{"compound": "bare W(110) surface", "system": "reaction ZrCl4 → ZrCl3* + Cl* at a full inhibitor layer of butanethiol (bound by BuSH → C4H9* + S* + ½ H2; 2.7 per nm²), supercell area of 1.48 nm²", "method": "r2SCAN+rVV10", "remark": "the inhibitors move aside, over an unknown barrier", "transition-state Bader charge of the reacting W atom [e]": 0.01, "transition-state Bader charge of the reacting Zr atom [e]": 2.09, "transition-state Bader charge of the reacting Cl atom [e]": -0.66}